Simulation summary

The (001) surface of anatase-type SnO2 (I41/amd) (10.4 Å film) was studied in DFT-PBE, where its E_surf equals 1.4 J/m².